(10-10)-oriented trigonal MgZn5O6 surface in P31m, slab thickness = 9.9 Å by HSE06@PBE -> calculated E_g (direct) 3.227 eV
trigonal Sn4TeS3Se4 in P3m1, 2D sheet, 1 layer thick by r²SCAN+D3(BJ) -> hole conductivity effective mass (directional harmonic mean) 0.440 m_0
tetragonal SrAl4 in I4/mmm, neutral aluminum vacancy (V(Al)) (4-fold site), 45-atom cell, Al-rich growth conditions by DFT (PBEsol) (remark: doubtful) -> defect formation enthalpy ΔH_f 1.05 eV
rhombohedral AlBNP in R3m, neutral aluminum-on-phosphorus antisite defect (Al(P)), 28-atom simulation cell, with respect to the elemental phases by PET-OMat-S+D3(BJ) (machine-learned potential) -> defect formation enthalpy ΔH_f 4.02 eV
trigonal ordered Mg0.5Zn0.5O in P3m1, neutral oxygen vacancy (V(O)) (site 6 of 6), 36-site supercell by HSE06@PBE -> calculated maximum gap around the Fermi energy 2.229 eV, calculated HOMO-LUMO gap 2.229 eV; vs measured: Mg0.5Zn0.5O (alloy): band gap 4.5 eV (film)
orthorhombic W2MoGe2Si4 in Fmm2 by r2SCAN meta-GGA -> DOS near E_F (about ±0.4 eV) 0.129 states/eV per atom
(010)-oriented orthorhombic HfZrTiN3 surface in Imm2, slab thickness = 4.5 Å by DFT (PBE) -> surface energy σ 1.39 J/m^2
RbAsF6 in R-3, neutral O interstitial, 24-atom cell, from the pure elements by DFT (PBE) (remark: doubtful: it includes the strain energy of another functional's geometry) -> defect formation enthalpy ΔH_f 2.51 eV